Calculations on the initial uptake of MoCl5 after the inhibitor acetylacetone (enol) (100 Pa; a layer with a one-molecule gap in each cell wherever it stays) on bare C54-TiSi₂(001) vs. a-SiO₂ (4.1 OH/nm²) (precursor at 10 Pa) with transition-state theory on r²SCAN+rVV10 (no better than guessing on published processes) (remark: this method missed its lab check on sticking probabilities; first steps on ideal surfaces, not a film's selectivity; one patch of a glass that a learned potential made; the slab has a lower form; this approach missed its lab check on selectivity; uptake on SiO2 may be too low; uptake on TiSi2(001) may be too high) yield a log10(rate on TiSi₂(001) / rate on SiO₂) at 250 °C of 1.0, a log10(rate on TiSi₂(001) / rate on SiO₂) at 400 °C of 1.8 and a log10(rate on TiSi₂(001) / rate on SiO₂) at 550 °C of 2.2.